DFT results

- C4HN5 (P21/c, No. 14): evGW0@r2SCAN calculated smallest direct gap 7.202 eV
- InGa6As6Sb (R3m, No. 160), 8 GPa: HSE06 hybrid DFT calculated smallest direct gap 0.897 eV